We ran r2SCAN on a neutral Rh vacancy in Rh2PtNiAl4 (space group R-3m) (32-atom cell, from the pure elements) and found that its E_form is 1.4 eV.
We ran MACE-MPA-0 (machine-learned potential) on a neutral arsenic-on-magnesium antisite defect in magnesium palladium arsenide (Mg₂Pd₃As₂) (space group C2/m, #12) (28-atom cell, from the pure elements) (remark: doubtful: it relaxed to a cell whose proportions differ from the given one's by over 8%) and found that its E_form is 1.2 eV.
We ran PET-OMat-S (machine-learned potential) on the neutral selenium vacancy in Y₈CSe₃S₄ (space group R-3m, #166) (32-atom cell, from the pure elements) and found that its E_form is 3.8 eV.
We ran PET-MAD-S 1.6 (machine-learned potential) on a neutral copper-on-rhodium antisite defect in RhPdCuAl intermetallic (space group F-43m, #216) (32-atom cell, from the pure elements) and found that its E_form is 0.8 eV.
When the neutral fluorine vacancy in TeP₂O₆F₂ (space group P-3, #147) (33-atom cell, from the pure elements) is calculated with rev-vdW-DF2, the E_form is 4.9 eV.
When the neutral platinum vacancy (site 1 of 5) in Pt₅SSe₈Te (space group P3m1, #156) (45-atom cell, from the pure elements) is calculated with r2SCAN+D3(BJ), the E_form is 3.2 eV.
When a neutral Ni-on-As antisite in Zr2NiAsP (space group P63/mmc) (30-atom cell, from the pure elements) is calculated with r2SCAN, the E_form is 3.0 eV.
We ran MACE-MPA-0+D3(BJ) (machine-learned potential) on a neutral native potassium interstitial in potassium cadmium tin sulfide (K₂CdSnS₄) (space group C2, #5) (32-atom cell, from the pure elements) and found that its E_form is -0.7 eV.
We ran r2SCAN+D3(BJ)-ATM on the neutral oxygen vacancy in rhombohedral Ba₂BiTaO₆ (40-atom cell, from the pure elements) (remark: doubtful: it includes the strain energy of another functional's geometry) and found that its E_form is 4.5 eV.
We ran HSE06 on the neutral selenium vacancy (site 3 of 3) in CoCr₂SSe₃ (space group P1, #1) (28-atom cell, from the pure elements) (remark: doubtful: it includes the strain energy of another functional's geometry) and found that its E_form is 1.9 eV.
We ran LDA on the neutral germanium vacancy (site 4 of 4) in Ge₂Si₃ (space group Cm, #8) (30-atom cell, Ge-rich) (remark: doubtful: it includes the strain energy of another functional's geometry) and found that its E_form is 3.2 eV.
We ran PET-OMat-S (machine-learned potential) on the neutral platinum vacancy (site 3 of 4) in Ti₄Pt₄Ge₃Si (space group R3m, #160) (36-atom cell, from the pure elements) and found that its E_form is 3.4 eV.